Calculated properties

In2Mg2Se3Te2 (P-3m1), on the lattice of Mg2In2S3Te2 / r2SCAN+D3(BJ) / direction-averaged hole mass mh (harmonic mean) 0.300 m₀
Pd4Fe3Si (I4/mmm) / HSE06 hybrid DFT (remark: not the ground state) / maximum local spin moment 3.608 μ_B
Gd3AlO (P-4m2), at 3 GPa / DFT (PBEsol) / mean density of states in a window of roughly ±0.4 eV centred on EF 0.917 states/eV per atom / maximum local spin moment 6.908 μ_B
MnHfSe4 (C2/m) / r2SCAN+rVV10 / mean density of states in a window of roughly ±0.2 eV centred on EF 0.227 states/eV per atom / degree of spin polarisation around EF 65.62 % / arithmetic mean of the Voigt and Reuss shear moduli 18.82 GPa / Young's modulus E in the Hill approximation 47.44 GPa / maximum local spin moment 3.453 μ_B / Poisson's ratio νH in the Hill approximation 0.261
Al2Cu3AgIr2 (R3m), -1% biaxial strain in the (0001) plane / PET-MAD-S 1.6 (machine-learned potential) / elastic strain energy 3.090 meV per atom / ⟨σ∥⟩ (tension positive) -3.756 GPa
silicon carbide (P3m1), -1% biaxial strain in the (11-20) plane / DFT (PBEsol) / direction-averaged hole mass mh (harmonic mean) 0.578 m₀ / elastic strain energy 3.637 meV per atom / ⟨σ∥⟩ (tension positive) -5.683 GPa [experimental value: unstrained SiC (6H, P63mc): hole mass 1 m_e (single overall value)]
Mg4Co (Ibam) / r2SCAN meta-GGA / magnetic moment 0.27 μ_B/atom
SrGe3Te4 (Pm) / r2SCAN-L / volume 30.8 Å³/atom